DFT (PBEsol) run on Ba2GaTaO6 in No. 123 finished: lattice constant a = 4.008 Å, lattice constant c = 8.151 Å
DFT (PBEsol) run on SiGe in Cm finished: lattice constant a = 13.03 Å, lattice constant b = 3.931 Å, lattice constant c = 9.623 Å
r2SCAN meta-GGA run on In2Ga2P3As in No. 160, Si atom occupying a Ga lattice site (site 2 of 2), site fraction 1/8 finished: lattice constant a = 4.060 Å, lattice constant c = 39.66 Å, mean distance from the doped site to its 4 nearest neighbours = 2.344 Å, change in volume per atom = 0.066 %
r2SCAN meta-GGA run on Al5PAs3Sb in No. 160, Ge atom occupying an As lattice site (site 1 of 3), site fraction 1/12 finished: lattice constant a = 4.042 Å, lattice constant c = 50.10 Å, mean distance from the doped site to its 4 nearest neighbours = 2.445 Å, change in volume per atom = 0.046 %